Al3P2As (Immm, No. 71)
functional: HSE
remark: doubtful: it includes the strain energy of another functional's geometry
E_f: -0.34 eV atom⁻¹

Zr4PtSi4 (C2/m, No. 12)
functional: r²SCAN
E_f: -1.06 eV atom⁻¹

Ca2PbI6 (P-31m)
functional: r2SCAN+D3(BJ)
E_f: -1.74 eV atom⁻¹

Fe2As2O7 (P21/c)
functional: GGA-PBEsol
E_f: -1.12 eV atom⁻¹